Computed values

1. 4H-SiC in P63mc, F on C's site, 4H polytype, charge -1, Cs symmetry, atom: the defect's F, with 1 Si as neighbours: r2SCAN Einstein frequency along the stiffest axis (all other atoms fixed) 599 1/cm, Einstein-oscillator wavenumber ν̃_E for one atom vibrating along its second-stiffest axis in an otherwise rigid lattice 313 1/cm, lowest vibrational wavenumber from the single-atom partial Hessian (all other atoms frozen) 180 1/cm
2. diamond cubic silicon, N-O pair (N_i–O_i), charge -1, Cs symmetry, atom: the defect's N, with 3 Si as neighbours: r2SCAN Einstein frequency along the stiffest axis (all other atoms fixed) 879 1/cm, Einstein-oscillator wavenumber ν̃_E for one atom vibrating along its second-stiffest axis in an otherwise rigid lattice 701 1/cm, lowest vibrational wavenumber from the single-atom partial Hessian (all other atoms frozen) 286 1/cm
3. beta-silicon nitride, Hf-P pair (Hf_Si–P_Si), charge -3, C1 symmetry, atom: the defect's P, with 2 N as neighbours: PBEsol at r2SCAN's lattice (remark: further local modes may be missing) Einstein frequency along the stiffest axis (all other atoms fixed) 399 1/cm
4. alpha-quartz silica, B-Na pair (B_Si–Na_i), charge +1, C1 symmetry, atom: the defect's B, with 3 O as neighbours: r2SCAN Einstein frequency along the stiffest axis (all other atoms fixed) 1179 1/cm, Einstein-oscillator wavenumber ν̃_E for one atom vibrating along its second-stiffest axis in an otherwise rigid lattice 1051 1/cm, lowest vibrational wavenumber from the single-atom partial Hessian (all other atoms frozen) 568 1/cm